Calculated properties

1. La₂Sc₂Ge₂N (I4/mmm): r²SCAN formation energy from the elements -1.34 eV/atom
2. Ir3Se2Te4 (C2/m): r²SCAN formation energy from the elements -0.39 eV/atom
3. Y₂ScIn₂ (P4/mbm): r2SCAN+D3(BJ) formation energy from the elements -0.56 eV/atom
4. Co₃NiCu₄ (Fmm2): r²SCAN formation energy from the elements 0.14 eV/atom